First-principles data

YFe<sub>2</sub>O<sub>4</sub> in C2/m, No. 12 by HSE06 hybrid DFT => electron effective mass along the lightest direction 1.3 m0, electron effective mass for density of states calculations 8.9 m0, effective density of states for electrons at T = 300 K 6.6e+20 cm^-3, hole effective mass 22 m0, minimum hole effective mass over all directions 16 m0, effective mass of holes m<sub>h</sub> along the highest-mass direction 47 m0